Computed values

[PET-OMat-S (machine-learned potential)] LaNdBi₂ (R3̄m), biaxial ε∥ = +3%, (0001) plane: energy difference ΔE with respect to the unstrained lattice = 10.84 meV/atom, mean biaxial stress (tension positive) = 1.643 GPa
[r²SCAN+D3(BJ)] SiS2-type beryllium iodide: electron effective mass = 0.88 m_0
[PBEsol] TlInAsBr (Fmmm), biaxial ε∥ = -2%, (100) plane: unit cell dimension a = 7.147 Å, unit cell dimension b = 10.61 Å, c = 11.41 Å, D_calc = 7.277 g/cm³, avg. NN distance rNN = 2.841 Å, minimum distance from As to its nearest neighbors = 2.653 Å
[WC] RuNiPt2 (P4/mmm): mean density of states in a window of roughly ±0.2 eV centred on EF = 1.552 states/eV per atom, Fermi-surface average of vF = 2.955 10⁵ m/s